Crystal; Space group; Theory; Transverse acoustic velocity vT in polycrystalline form [km s⁻¹]; Elastic-constant Debye temperature TD [K]
ZnPdLuYO6; R3; MACE-MPA-0 (machine-learned potential); 2.477; 358.0
Ga5B3P8; R3m; PBEsol; 4.187; 539.3
TaCrSiC3; P3m1; HSE06; 3.432; 499.4
ordered Hf0.5Zr0.5Pd; Pmmm; HSE06; 1.695; 215.9